First-principles data

Task: estimate the r²SCAN result for tetragonal MoRu8 in I4/mmm.
Answer: mean density of states in a window of roughly ±0.2 eV centred on E_F 1.060 states/eV per atom

Task: estimate the GW (G₀W₀@HSE06) result for trigonal HfPtS8Sn2 in P3m1 (+1.2% biaxial strain parallel to (0001)).
Answer: calculated bandgap 1.66 eV

Q: What does BEEF-vdW give for δ-NbNi3 (+1.5% shear deformation between [010] and [100])?
A: The mean density of states in a window of roughly ±0.2 eV centred on E_F is 0.647 states/eV per atom.

Q: What does GGA-PBEsol give for O3-type CoNaO2?
A: The atomic volume is 9.3 Å^3/atom.

Task: estimate the TM result for triclinic Ni4Pt7 in P-1.
Answer: calculated bandgap 0.00 eV

Task: estimate the HSE06 result for rhombohedral CdS in R3m (+3% strain along the [1-100] axis, no transverse cell relaxation).
Answer: calculated bandgap 2.09 eV
In experiments on unstrained CdS (greenockite, P63mc), the band gap is 2.4 eV.

Task: estimate the MACE-MPA-0 (machine-learned potential) result for orthorhombic Ag2CdSSe3Ti in Amm2 (remark: without LO-TO splitting).
Answer: highest optical phonon frequency at Γ 299 cm⁻¹

Task: estimate the MACE-MPA-0 (machine-learned potential) result for orthorhombic Ag2HgS4Si in Pmn21 (remark: without LO-TO splitting).
Answer: highest optical phonon frequency at Γ 463 cm⁻¹

Q: What does r²SCAN give for rhombohedral Hf3S6Se2Ti in R-3m?
A: The absorption edge at α = 10 μm⁻¹ is 1.780 eV, the optical reflectivity at a wavelength of 589 nm is 39.05 %, the refractive index at 589 nm is 3.783, the optical extinction coefficient at a wavelength of 589 nm is 1.396, the refractive index at 193 nm is 2.102 and the optical extinction coefficient at a wavelength of 193 nm is 1.725.

Q: What does AM05 give for cubic MgPt2Ta in Fm-3m?
A: The calculated bandgap is 0.00 eV.

Q: What does EAM (force field) give for CoNi3 in P4/nmm?
A: The lowest zone-centre optic mode frequency (negative when imaginary) is 83.26 cm⁻¹.

Q: What does GGA-PBEsol give for AuSnBi in Fddd?
A: The mean density of states in a window of roughly ±0.4 eV centred on E_F is 0.413 states/eV per atom.

Q: What does GGA-PBEsol give for tetragonal Ag4Cu4Ru in I4/mmm?
A: The mean density of states in a window of roughly ±0.2 eV centred on E_F is 0.682 states/eV per atom, the spin polarisation near the Fermi level is -24.55 %, the modulus of rigidity (Hill average) is 43.83 GPa, the polycrystalline Young's modulus (Hill) is 119.9 GPa, the elastic stiffness c11 is 251.3 GPa and the elastic stiffness c12 is 79.11 GPa.

Task: estimate the GGA-PBEsol result for rhombohedral BrF2Rb in R-3m.
Answer: atomic volume 27.0 Å^3/atom

Q: What does r²SCAN give for monoclinic CuGa2LaPt4 in C2/m (-0.75% biaxial strain parallel to (001))?
A: The atomic volume is 17.3 Å^3/atom.

Task: estimate the HSE06 result for hexagonal FeH3Na in P63/mmc (parallel spins).
Answer: magnetization M 0.43 μB per atom